Calculated properties

## gas-phase oxidative addition Rh(MeCp) + CH4 → RhH(MeCp)(CH3)
ωB97M-V on a saddle from the learned potential OrbMol-v2 results
remark: not checked against measurements; DFT didn't confirm this saddle
ZPE-uncorrected energy of TS 1 of 2 relative to separated reactants, triplet path: 256.4 kJ/mol